Relaxed structures from a DFT study of Pt on Al's site in Al4Sb3As (P-43m)

They can include metastable forms and reference structures, such as a clean host or a free molecule. Learned potentials proposed many of the starting structures, and made any amorphous part.

A periodic cell (Al23As6PtSb18, net moment 1 μB), relaxed in HSE06:
48
Lattice="-6.0351 -6.0351 6.0351 -6.0351 6.0351 6.0351 -6.0351 0 -12.0703" pbc="T T T"
Sb -9.055 -0.054 -8.999
Al -7.492 1.459 -7.483
Al -10.625 -1.534 -7.393
As -12.063 -0.015 -6.011
As -6.07 0.016 -6.024
Sb -9.069 3.051 -6.042
Sb -9.017 -3.136 -5.893
Pt -10.697 -4.732 -4.701
Al -13.463 -1.52 -4.572
Al -7.467 -1.457 -4.553
Al -10.613 1.461 -4.579
Al -4.616 1.488 -4.6
Sb -3.063 0.01 -3.068
Sb -11.956 -3.126 -3.025
Sb -5.987 -2.993 -2.997
Sb -15.045 -0.041 -2.996
Sb -9.042 0.008 -3.011
Sb -12.079 3.049 -3.032
Al -10.59 -1.478 -1.456
Al -7.481 1.474 -1.456
Al -10.664 4.693 -1.516
Al -4.557 -1.435 -1.434
Al -13.491 1.442 -1.44
As -0.109 -0.04 -0.087
Sb -9.065 3.092 -0.068
Sb -9.02 -2.989 0.046
As -12.021 0.006 -0.022
As -6.036 0.008 -0.009
Al -1.484 -1.456 1.425
Al -13.546 -1.369 1.405
Al -10.603 1.49 1.426
Al -7.49 4.591 1.444
Al -7.448 -1.435 1.485
Al -4.58 1.411 1.471
Sb -12.108 -2.953 3.007
Sb -6.015 -3.05 3.038
Sb -9.053 0.02 3.012
Sb -15.077 0.214 2.976
Sb -6.044 2.996 2.995
Al -7.541 -4.603 4.542
Al -10.609 -1.444 4.597
Al -7.474 1.439 4.593
Al -13.465 1.513 4.634
Al -4.626 4.587 4.569
Sb -9.053 -3.04 6.048
As -12.065 0.003 6.046
Sb -9.066 2.982 6.041
Al -10.593 1.415 7.507

A periodic cell (Al23As6PtSb18, charge +2, net moment 1 μB), relaxed in DD-RSH-CAM:
48
Lattice="-6.0351 -6.0351 6.0351 -6.0351 6.0351 6.0351 -6.0351 0 -12.0703" pbc="T T T"
Sb -9.085 -0.06 -8.992
Al -7.478 1.397 -7.502
Al -10.695 -1.504 -7.4
Sb -9.036 3.025 -6.068
As -12.074 0.029 -6.019
As -6.036 0.017 -6.03
Sb -9.048 -3.077 -5.887
Pt -10.674 -4.72 -4.704
Al -10.608 1.468 -4.577
Al -4.615 1.494 -4.579
Al -7.433 -1.421 -4.525
Sb -11.95 -3.113 -3.106
Sb -15.045 -0.055 -3.003
Sb -9.026 0.031 -3.02
Sb -3.057 0.008 -3.037
Sb -12.089 3.026 -2.995
Al -10.524 -1.469 -1.468
Al -10.668 4.654 -1.488
Al -4.582 -1.43 -1.43
Al -13.505 1.396 -1.423
Al -7.465 1.477 -1.438
Sb -9.047 3.086 -0.055
Sb -9.023 -3.027 0.026
As -12.013 -0.02 -0.038
As -6.034 0.011 0.006
As -0.13 -0.032 -0.032
Al -13.514 -1.406 1.373
Al -10.578 1.463 1.404
Al -7.495 4.615 1.447
Al -1.515 -1.494 1.485
Al -7.455 -1.439 1.463
Al -4.604 1.435 1.493
Sb -6.027 -3.051 3.026
Sb -12.106 -2.954 3.018
Sb -9.04 0.009 3.006
Sb -15.082 0.161 2.97
Sb -12.01 3.011 3.009
Sb -6.063 3.034 3.017
Al -7.555 -4.554 4.556
Al -10.617 -1.425 4.585
Al -13.436 1.508 4.636
Al -7.493 1.461 4.585
Al -4.597 4.589 4.594
Sb -9.077 2.996 6.037
Sb -9.089 -3.027 6.051
As -12.059 -0.004 6.051
Al -7.447 -1.484 7.424
Al -10.598 1.418 7.501

A periodic cell (Al23As6PtSb18, charge +1), relaxed in DD-RSH-CAM:
48
Lattice="-6.0351 -6.0351 6.0351 -6.0351 6.0351 6.0351 -6.0351 0 -12.0703" pbc="T T T"
Sb -9.097 -0.073 -8.988
Al -7.49 1.413 -7.522
Al -10.671 -1.535 -7.37
Sb -9.047 3.042 -6.069
As -12.072 0.014 -6.01
As -6.045 0.026 -6.048
Sb -9.013 -3.076 -5.844
Pt -10.662 -4.765 -4.741
Al -10.605 1.466 -4.574
Al -4.617 1.498 -4.598
Al -7.413 -1.418 -4.528
Sb -11.952 -3.134 -3.133
Sb -3.078 0.008 -3.06
Sb -15.046 -0.054 -2.977
Sb -9.016 0.031 -3.02
Sb -12.088 3.04 -3.004
Al -10.527 -1.5 -1.501
Al -10.648 4.687 -1.521
Al -4.569 -1.431 -1.427
Al -13.491 1.411 -1.411
Al -7.468 1.483 -1.443
Sb -9.052 3.096 -0.067
Sb -9.01 -3.015 0.03
As -11.994 -0.032 -0.047
As -6.034 0.017 0.007
As -0.201 -0.013 -0.017
Al -13.517 -1.393 1.38
Al -10.573 1.469 1.406
Al -7.5 4.609 1.446
Al -1.539 -1.507 1.467
Al -7.446 -1.441 1.473
Al -4.604 1.434 1.5
Sb -6.026 -3.06 3.044
Sb -12.104 -2.951 3.011
Sb -9.034 0.01 3.007
Sb -15.04 0.205 2.976
Sb -11.996 3.024 3.019
Sb -6.062 3.038 3.026
Al -7.587 -4.578 4.538
Al -10.617 -1.426 4.587
Al -13.424 1.512 4.636
Al -7.486 1.452 4.59
Al -4.638 4.618 4.622
Sb -9.092 -3.028 6.048
Sb -9.09 2.972 6.037
As -12.057 -0.003 6.056
Al -7.457 -1.495 7.443
Al -10.596 1.406 7.515

A periodic cell (Al23As6PtSb18, net moment 1 μB), relaxed in DD-RSH-CAM:
48
Lattice="-6.0351 -6.0351 6.0351 -6.0351 6.0351 6.0351 -6.0351 0 -12.0703" pbc="T T T"
Sb -9.086 -0.056 -9.009
Al -7.529 1.447 -7.481
Al -10.633 -1.552 -7.406
As -12.064 -0.029 -6.019
As -6.099 -0.009 -6.039
Sb -9.083 3.064 -6.041
Sb -9.063 -3.189 -5.932
Pt -10.672 -4.814 -4.656
Al -13.457 -1.554 -4.591
Al -7.504 -1.507 -4.579
Al -10.621 1.456 -4.587
Al -4.654 1.469 -4.617
Sb -3.092 -0.007 -3.09
Sb -11.975 -3.184 -3.049
Sb -15.026 -0.064 -3.018
Sb -9.058 -0.02 -3.032
Sb -12.078 3.06 -3.045
Al -10.604 -1.512 -1.479
Al -13.483 1.432 -1.466
Al -7.498 1.459 -1.478
Al -10.652 4.693 -1.515
Al -4.577 -1.45 -1.448
As -0.133 0.045 -0.126
Sb -9.073 3.071 -0.072
Sb -9.042 -3.013 0.033
As -12.029 -0.011 -0.037
As -6.047 0.006 -0.023
Al -13.563 -1.353 1.418
Al -1.466 -1.412 1.414
Al -10.6 1.466 1.416
Al -7.499 4.577 1.437
Al -7.467 -1.437 1.457
Al -4.602 1.417 1.462
Sb -12.123 -2.962 2.991
Sb -6.027 -3.04 3.007
Sb -9.047 0.012 3.014
Sb -15.035 0.225 3.046
Sb -12.039 3.014 3.02
Sb -6.048 3.007 3.007
Al -7.587 -4.577 4.483
Al -10.624 -1.45 4.583
Al -7.476 1.44 4.601
Al -13.424 1.501 4.682
Sb -9.074 -3.041 6.031
Sb -9.055 3.007 6.044
As -12.037 -0.014 6.073
Al -10.571 1.418 7.511
Al -10.671 -1.414 10.61

A periodic cell (Al23As6PtSb18, charge -1, net moment 2 μB), relaxed in DD-RSH-CAM:
48
Lattice="-6.0351 -6.0351 6.0351 -6.0351 6.0351 6.0351 -6.0351 0 -12.0703" pbc="T T T"
Sb -9.043 -0.017 -9.037
Al -7.45 1.488 -7.528
Al -10.589 -1.48 -7.423
As -6.041 0.022 -6.055
As -12.061 0.003 -6.023
Sb -9.043 3.035 -6.048
Sb -9.084 -3.058 -5.902
Pt -10.692 -4.719 -4.688
Al -13.463 -1.482 -4.554
Al -7.477 -1.435 -4.599
Al -10.611 1.472 -4.58
Al -4.601 1.472 -4.613
Sb -11.934 -3.072 -3.074
Sb -3.049 0.007 -3.056
Sb -6.036 -3.007 -3.013
Sb -15.059 -0.022 -2.989
Sb -9.041 0.011 -3.014
Sb -12.081 3.033 -3.009
Al -4.575 -1.455 -1.453
Al -10.622 -1.447 -1.455
Al -7.479 1.467 -1.451
Al -10.611 4.647 -1.495
Al -13.54 1.484 -1.4
Sb -9.034 -2.997 0.006
As -12.063 0.013 0.005
As -6.03 -0.002 -0.009
Sb -9.068 3.039 -0.022
Al -4.571 1.429 1.445
Al -7.49 4.575 1.448
Al -7.462 -1.452 1.466
Al -13.557 -1.391 1.461
Al -10.618 1.463 1.452
Sb -12.081 -2.988 3.007
Sb -6.018 -3.022 3.045
Sb -9.046 0.002 3.023
Sb -15.101 0.134 3
Sb -6.029 2.994 2.995
Al -7.509 -4.612 4.563
Al -10.612 -1.455 4.601
Al -13.495 1.448 4.612
Al -7.475 1.451 4.595
Al -4.62 4.582 4.586
Sb -9.032 -3.021 6.045
Sb -9.077 2.986 6.046
As -6.128 5.98 5.964
As -12.058 -0.006 6.06
Al -10.609 1.423 7.519
Al -7.498 4.572 7.459

A periodic cell (Al23As6PtSb18, charge -2, net moment 1 μB), relaxed in DD-RSH-CAM:
48
Lattice="-6.0351 -6.0351 6.0351 -6.0351 6.0351 6.0351 -6.0351 0 -12.0703" pbc="T T T"
Sb -9.043 -0.017 -9.052
Al -7.495 1.508 -7.496
Al -10.547 -1.51 -7.428
As -6.051 0.021 -6.06
Sb -9.05 -3.122 -5.951
As -12.06 -0.039 -6.026
Sb -9.081 3.035 -6.025
Pt -10.735 -4.632 -4.675
Al -7.495 -1.469 -4.649
Al -10.625 1.452 -4.588
Al -4.6 1.458 -4.623
Al -13.47 -1.505 -4.515
Sb -3.042 -0.005 -3.059
Sb -12.003 -3.088 -3.002
Sb -6.057 -3.008 -3.015
Sb -15.075 -0.011 -3.004
Sb -9.062 -0.035 -3.03
Sb -12.068 3.035 -3.044
Al -4.575 -1.473 -1.463
Al -7.502 1.44 -1.476
Al -10.613 4.664 -1.523
Al -10.679 -1.457 -1.448
Al -13.517 1.498 -1.442
Sb -9.046 -3.003 -0.014
As -12.076 0.026 0.013
As -6.039 -0.016 -0.024
Sb -9.084 3.029 -0.044
Al -4.571 1.415 1.426
Al -7.496 4.55 1.435
Al -7.473 -1.466 1.456
Al -13.578 -1.383 1.468
Al -10.634 1.469 1.452
Sb -15.147 0.152 2.944
Sb -12.094 -3.007 2.991
Sb -6.023 -3.022 3.042
Sb -9.057 -0.006 3.015
Sb -6.029 2.973 2.985
Al -7.482 -4.64 4.575
Al -10.619 -1.479 4.592
Al -13.53 1.418 4.58
Al -7.47 1.425 4.598
Al -4.629 4.583 4.574
Sb -9.023 -3.032 6.037
As -12.072 -0.021 6.042
Sb -9.07 2.979 6.045
As -6.071 5.989 5.974
Al -7.479 4.596 7.432
Al -10.627 1.419 7.506

A periodic cell (Al23As6PtSb18, charge +3), relaxed in DD-RSH-CAM:
48
Lattice="-6.0351 -6.0351 6.0351 -6.0351 6.0351 6.0351 -6.0351 0 -12.0703" pbc="T T T"
Sb -9.057 -0.058 -9.005
Al -7.47 1.377 -7.485
Sb -9.026 3.011 -6.067
As -12.062 0.029 -6.039
As -6.034 -0.002 -6.013
Sb -9.073 -3.095 -5.938
Pt -10.669 -4.726 -4.689
Al -10.605 1.461 -4.583
Al -4.619 1.479 -4.568
Al -7.451 -1.44 -4.522
Sb -11.951 -3.126 -3.109
Sb -15.028 -0.063 -3.028
Sb -9.03 0.02 -3.024
Sb -3.039 -0.004 -3.036
Sb -12.082 3.019 -3.001
Al -16.629 -1.466 -1.475
Al -10.68 4.624 -1.456
Al -10.518 -1.448 -1.446
Al -4.578 -1.436 -1.437
Al -13.501 1.381 -1.45
Al -7.454 1.462 -1.436
Sb -9.034 -3.05 0.02
As -12.025 -0.02 -0.036
As -6.023 -0.003 -0.003
Sb -9.03 3.068 -0.044
Al -13.503 -1.419 1.37
Al -7.45 -1.44 1.446
Al -10.581 1.45 1.394
Al -7.475 4.617 1.442
Al -1.488 -1.485 1.476
Al -4.587 1.42 1.478
Sb -6.012 -3.058 2.997
Sb -12.1 -2.966 3.026
Sb -9.037 0.002 2.991
Sb -15.099 0.119 2.979
Sb -12.01 2.993 3.004
Sb -6.053 3.015 2.999
Al -7.527 -4.547 4.541
Al -4.665 -1.483 4.627
Al -10.599 -1.431 4.577
Al -13.421 1.499 4.649
Al -7.488 1.456 4.566
Sb -9.07 -3.045 6.039
As -12.038 -0.018 6.043
Sb -9.052 2.998 6.02
As -6.111 5.993 5.97
Al -7.431 -1.477 7.397
Al -10.576 1.415 7.482

A periodic cell (Al23As6PtSb18, charge -3), relaxed in DD-RSH-CAM:
48
Lattice="-6.0351 -6.0351 6.0351 -6.0351 6.0351 6.0351 -6.0351 0 -12.0703" pbc="T T T"
Sb -9.012 0.035 -9.076
Al -10.525 -1.434 -7.452
Al -7.444 1.554 -7.526
As -6.034 0.04 -6.064
As -12.06 -0.001 -6.02
Sb -9.056 3.039 -6.016
Sb -9.141 -3.049 -5.934
Al -7.514 -1.442 -4.672
Pt -10.715 -4.64 -4.637
Al -10.625 1.484 -4.572
Al -4.583 1.459 -4.62
Al -13.483 -1.443 -4.492
Sb -11.98 -3.034 -3.061
Sb -6.097 -2.996 -3.001
Sb -15.088 0.031 -2.968
Sb -9.065 -0.017 -3.015
Sb -3.027 0.015 -3.036
Sb -12.072 3.041 -3.004
Sb -6.031 3.01 -3.021
Al -4.583 -1.468 -1.463
Al -7.502 1.446 -1.454
Al -10.574 4.633 -1.475
Al -10.717 -1.424 -1.441
Al -13.566 1.557 -1.377
Sb -9.055 -2.987 -0.027
As -6.034 -0.007 -0.01
Sb -9.08 2.996 0.02
As -12.111 0.046 0.05
Al -4.56 1.443 1.422
Al -7.486 -1.459 1.461
Al -13.579 -1.394 1.53
Al -10.66 1.466 1.495
Al -7.491 4.556 1.459
Sb -9.061 0.002 3.039
Sb -15.166 0.094 2.981
Sb -6.015 2.988 3.003
Sb -6.026 -2.986 3.061
Al -7.449 -4.633 4.612
Al -10.618 -1.47 4.615
Al -13.56 1.38 4.579
Al -7.473 1.45 4.61
Al -4.624 4.601 4.613
Sb -9.006 -3.005 6.05
As -6.035 6.024 6.021
As -12.066 -0.009 6.071
Sb -9.076 2.996 6.062
Al -7.447 4.61 7.439
Al -10.637 1.442 7.533

A periodic cell (Al23As6PtSb18, charge +1, net moment 2 μB), relaxed in DD-RSH-CAM:
48
Lattice="-6.0351 -6.0351 6.0351 -6.0351 6.0351 6.0351 -6.0351 0 -12.0703" pbc="T T T"
Sb -9.07 -0.04 -8.997
Al -10.649 -1.513 -7.417
Al -7.52 1.433 -7.449
Sb -9.017 -3.134 -5.972
As -12.064 -0.01 -6.013
As -6.06 0.009 -6.018
Sb -9.07 3.046 -6.03
Pt -10.684 -4.658 -4.656
Al -13.478 -1.506 -4.596
Al -7.47 -1.467 -4.555
Al -10.613 1.455 -4.576
Al -4.614 1.478 -4.58
Sb -12.02 -3.12 -3.005
Sb -15.047 -0.04 -3.019
Sb -9.045 -0.004 -3.025
Sb -3.044 0.005 -3.04
Sb -12.069 3.045 -3.03
Al -10.574 -1.47 -1.45
Al -13.474 1.417 -1.476
Al -7.481 1.462 -1.46
Al -10.668 4.666 -1.487
Al -4.574 -1.436 -1.438
As -0.059 -0.012 -0.056
Sb -9.052 3.08 -0.059
Sb -9.032 -3.017 0.029
As -12.025 0.001 -0.028
As -6.034 0.01 -0.005
Al -13.525 -1.389 1.399
Al -10.589 1.474 1.416
Al -7.489 4.599 1.446
Al -7.461 -1.433 1.464
Al -1.478 -1.441 1.459
Al -4.591 1.427 1.478
Sb -12.104 -2.965 3.012
Sb -6.026 -3.035 3.022
Sb -9.044 0.016 3.011
Sb -15.091 0.146 2.976
Sb -12.025 3.019 3.019
Sb -6.053 3.014 3.011
Al -7.53 -4.568 4.552
Al -10.612 -1.439 4.586
Al -7.481 1.447 4.598
Al -13.458 1.501 4.631
Sb -9.067 -3.032 6.045
As -12.056 -0.002 6.047
Sb -9.054 3.013 6.043
Al -10.593 1.432 7.499
Al -10.629 -1.444 10.604

A periodic cell (Al23As6PtSb18, charge +1), relaxed in DD-RSH-CAM:
48
Lattice="-6.0351 -6.0351 6.0351 -6.0351 6.0351 6.0351 -6.0351 0 -12.0703" pbc="T T T"
Sb -9.074 -0.065 -9.005
Al -7.475 1.411 -7.514
Al -10.67 -1.515 -7.393
Sb -9.046 3.042 -6.067
As -12.072 0.021 -6.022
As -6.058 0.01 -6.029
Sb -9.061 -3.081 -5.854
Pt -10.678 -4.766 -4.71
Al -10.608 1.461 -4.575
Al -4.626 1.494 -4.595
Al -7.445 -1.435 -4.521
Sb -11.922 -3.114 -3.107
Sb -3.078 0.005 -3.07
Sb -15.039 -0.062 -2.987
Sb -9.02 0.039 -3.006
Sb -12.095 3.039 -3.007
Al -10.536 -1.474 -1.468
Al -10.663 4.673 -1.504
Al -4.564 -1.432 -1.43
Al -13.509 1.411 -1.409
Al -7.467 1.488 -1.442
As -0.154 -0.02 -0.063
Sb -9.056 3.091 -0.061
Sb -9.016 -3.005 0.047
As -12.009 -0.017 -0.03
As -6.034 0.01 -0.002
Al -1.505 -1.485 1.443
Al -13.538 -1.381 1.392
Al -10.582 1.477 1.418
Al -7.494 4.602 1.443
Al -7.443 -1.436 1.478
Al -4.597 1.425 1.48
Sb -6.015 -3.059 3.036
Sb -12.109 -2.944 3.011
Sb -9.042 0.008 3.01
Sb -15.065 0.21 3.004
Sb -12.009 3.027 3.029
Sb -6.054 3.017 3.004
Al -7.568 -4.591 4.525
Al -10.614 -1.433 4.592
Al -7.489 1.456 4.582
Al -4.633 4.593 4.591
Al -13.436 1.515 4.65
Sb -9.071 -3.04 6.041
Sb -9.078 2.981 6.039
As -12.054 -0.002 6.056
Al -7.437 -1.502 7.438
Al -10.585 1.407 7.507

A periodic cell (Al23As6PtSb18, charge -1), relaxed in DD-RSH-CAM:
48
Lattice="-6.0351 -6.0351 6.0351 -6.0351 6.0351 6.0351 -6.0351 0 -12.0703" pbc="T T T"
Sb -9.083 -0.039 -9.014
Al -10.577 -1.576 -7.411
Al -7.579 1.476 -7.429
Sb -9.022 -3.254 -6.001
As -12.051 -0.068 -6.016
As -6.115 -0.008 -6.032
Sb -9.12 3.089 -6.003
Pt -10.667 -4.748 -4.627
Al -7.526 -1.55 -4.627
Al -10.625 1.443 -4.589
Al -4.658 1.463 -4.623
Al -13.444 -1.587 -4.548
Sb -3.088 -0.01 -3.094
Sb -12.045 3.086 -3.082
Sb -12.035 -3.239 -2.98
Sb -15.017 -0.054 -3.027
Sb -9.073 -0.063 -3.043
Al -10.655 -1.537 -1.481
Al -4.572 -1.46 -1.452
Al -7.515 1.44 -1.496
Al -13.439 1.464 -1.518
Al -10.642 4.717 -1.519
Sb -9.082 3.06 -0.078
Sb -9.048 -3.006 0.03
As -12.035 0.001 -0.039
As -6.047 0.006 -0.029
Al -1.438 -1.363 1.396
Al -13.583 -1.319 1.44
Al -10.608 1.464 1.421
Al -7.5 4.558 1.435
Al -7.469 -1.438 1.456
Al -4.596 1.421 1.455
Sb -12.135 -2.967 2.98
Sb -6.021 -3.03 3.004
Sb -9.047 0.013 3.021
Sb -12.052 3.016 3.021
Sb -6.037 3.006 3.018
Sb -15.055 0.248 3.053
Al -7.571 -4.582 4.481
Al -10.628 -1.463 4.581
Al -7.461 1.427 4.617
Al -13.433 1.49 4.684
As -6.133 -5.942 5.917
Sb -9.064 -3.039 6.027
As -12.034 -0.021 6.076
Sb -9.036 3.016 6.056
Al -10.567 1.42 7.511
Al -10.676 -1.377 10.618

A periodic cell (Al23As6PtSb18, net moment 3 μB), relaxed in DD-RSH-CAM:
48
Lattice="-6.0351 -6.0351 6.0351 -6.0351 6.0351 6.0351 -6.0351 0 -12.0703" pbc="T T T"
Al -7.488 -1.455 -10.611
Sb -9.047 -0.005 -9.04
Al -10.625 -1.452 -7.462
Al -7.466 1.452 -7.496
Al -10.612 4.58 -7.484
Sb -9.078 -3.044 -5.996
As -12.069 0.015 -6.034
As -6.033 0.008 -6.034
Sb -9.04 3.017 -6.04
Pt -10.661 -4.634 -4.636
Al -13.493 -1.453 -4.588
Al -7.485 -1.446 -4.583
Al -10.614 1.461 -4.579
Al -4.59 1.461 -4.585
Sb -12.019 -3.05 -3.054
Sb -6.031 -3.016 -3.017
Sb -15.073 -0.01 -3.012
Sb -9.045 0.007 -3.018
Sb -3.02 0.004 -3.023
Sb -12.074 3.021 -3.007
Al -4.58 -1.452 -1.45
Al -10.606 -1.446 -1.452
Al -10.629 4.607 -1.46
Al -13.527 1.45 -1.433
Al -7.477 1.454 -1.448
Sb -9.044 -3.016 0.001
As -12.064 0.003 -0.001
As -6.029 -0.002 -0.001
Sb -9.053 3.029 -0.012
Al -13.528 -1.429 1.443
Al -10.616 1.455 1.446
Al -7.487 4.586 1.45
Al -7.475 -1.449 1.455
Al -4.577 1.443 1.453
Sb -12.077 -3.003 3.018
Sb -6.027 -3.018 3.026
Sb -15.116 0.045 2.989
Sb -9.05 0.002 3.017
Sb -6.033 3.015 3.011
Al -7.486 -4.583 4.584
Al -10.614 -1.45 4.59
Al -13.512 1.451 4.589
Al -7.487 1.457 4.585
Sb -9.046 -3.016 6.041
As -12.068 -0.005 6.041
Sb -9.057 3.013 6.043
As -6.056 6.011 6.013
Al -10.617 1.44 7.495

A periodic cell (Al23As6PtSb18, net moment 1 μB), relaxed in DD-RSH-CAM with forces of up to 0.11 eV/Å left:
48
Lattice="-6.0351 -6.0351 6.0351 -6.0351 6.0351 6.0351 -6.0351 0 -12.0703" pbc="T T T"
Sb -9.055 -0.057 -8.999
Al -7.492 1.459 -7.484
Al -10.626 -1.536 -7.389
As -12.063 -0.015 -6.01
As -6.071 0.018 -6.025
Sb -9.071 3.052 -6.044
Sb -9.015 -3.138 -5.89
Pt -10.688 -4.73 -4.696
Al -13.461 -1.522 -4.572
Al -7.465 -1.454 -4.554
Al -10.613 1.461 -4.579
Al -4.619 1.488 -4.601
Sb -3.065 0.009 -3.069
Sb -11.953 -3.129 -3.026
Sb -15.045 -0.044 -2.994
Sb -9.042 0.008 -3.011
Sb -12.081 3.05 -3.034
Al -10.591 -1.477 -1.455
Al -7.481 1.474 -1.456
Al -10.667 4.697 -1.519
Al -4.558 -1.435 -1.433
Al -13.491 1.441 -1.44
As -0.108 -0.036 -0.083
Sb -9.066 3.095 -0.071
Sb -9.02 -2.989 0.046
As -12.021 0.007 -0.023
As -6.036 0.008 -0.009
Al -1.484 -1.455 1.42
Al -13.548 -1.367 1.403
Al -10.604 1.491 1.424
Al -7.49 4.592 1.443
Al -7.447 -1.435 1.485
Al -4.58 1.409 1.472
Sb -6.016 -3.052 3.04
Sb -12.109 -2.951 3.006
Sb -9.053 0.02 3.011
Sb -15.075 0.218 2.976
Sb -12.021 3.042 3.037
Sb -6.045 2.995 2.993
Al -7.541 -4.608 4.543
Al -10.61 -1.443 4.597
Al -7.473 1.439 4.594
Al -13.462 1.514 4.637
Al -4.633 4.589 4.571
Sb -9.052 -3.041 6.047
As -12.064 0.002 6.047
Sb -9.068 2.981 6.04
Al -10.592 1.413 7.507
